Task: estimate the transition-state theory on rev-vdW-DF2//r²SCAN+rVV10 result for the reaction O-[C3H9Si]* + HfCp2Cl2 → O-Hf(C5H5)2Cl* + [C3H9Si]Cl (HfCp2Cl2 = dichlorobis(cyclopentadienyl)hafnium) at a full inhibitor layer of (dimethylamino)trimethylsilane (bound by SiMe3(NMe2) + H* → SiC3H9* + C2H7N; 2.5 per nm²), less one molecule per cell, on amorphous HfO2 with 6.7 OH per nm² (1.19 nm² cell, gas at 10 Pa) (remark: not checked against measurements; one patch of a glass that a learned potential made; with estimated vibrations).
Answer: log10(r_net / s⁻¹) per site at 150 °C, competing reactions neglected -23.3, log10(r_net / s⁻¹) per site at 250 °C, competing reactions neglected -18.9 and log10(r_net / s⁻¹) per site at 350 °C, competing reactions neglected -15.9